Pt3Ni4 (R-3m) | MEAM (force field) | volume: 13.0 Å³ per atom
CoTi2Ge2 (P4/mbm) | r²SCAN+rVV10 | volume: 14.5 Å³ per atom